Compound & Space group & Theory & Remark & Formation energy [eV/atom] \\
\hline
tetragonal Ba₂AgTl₄Al₃ & P-4m2, no. 115 & LDA & - & -0.26 \\
orthorhombic BeZnSeTe & Ima2, no. 46 & HSE06 & - & -0.67 \\
orthorhombic TiRu₂Al₅ & Pmmm, no. 47 & HSE06 & - & -0.53 \\
tetragonal VCoFe & P4/nmm, no. 129 & LDA & - & -0.13 \\
triclinic C₁₂H₁₂N₂Te₂ & P-1, no. 2 & PET-MAD-S 1.6+D3(BJ) (machine-learned potential) & - & 0.01 \\
trigonal Cd₅HgSe₃Te₃ & P3m1, no. 156 & SevenNet-l3i5 (machine-learned potential) & - & -0.47 \\
monoclinic Na₂VS₂F & C2/m, no. 12 & LDA & doubtful: it includes the strain energy of another functional's geometry & -1.70 \\
monoclinic PbSe₃ & P2₁/m, no. 11 & rev-vdW-DF2 & - & -0.19 \\
trigonal HgZrF₆ & P-31c, no. 163 & WC & doubtful: it includes the strain energy of another functional's geometry & -2.85 \\
tetragonal copper aluminum disulfide & P4₂/m, no. 84 & HSE06 & - & -0.87 \\
trigonal Cu₂Si₃ & P-3m1, no. 164 & r2SCAN & - & 0.32 \\
tetragonal Na₂HgGeS₄ & I-42m, no. 121 & r2SCAN & - & -0.77 \\